Computed values

We ran r2SCAN on Fe substituting for Ti in Zn2TiO4 (space group P4322) (1 in 4) and found that its a is 5.986 angstrom, its c-axis lattice parameter is 8.345 angstrom, its average bond length at the dopant site (6 nearest neighbors) is 1.906 angstrom and its relative change in volume per atom is -1.465 %.